DFT results

Formula; Space group; Case; Method; Remark; Isotropic hyperfine coupling constant of ¹⁷⁷Hf [MHz]; ¹⁷⁷Hf anisotropic hyperfine parameter b (A∥ = a + 2b) [MHz]
monoclinic HfO2; P2_1/c, no. 14; nearest-neighbor Y(Hf)–Sn(Hf) pair, charge +1, spin 1, about C1 symmetry, nucleus: Hf with 7 O at 2.01 to 2.34 Å, 3.8 Å from the atom with the most spin; DD-PBE0 on HSE06 geometries; the isotropic part lacks core polarization; -12.4; 0.52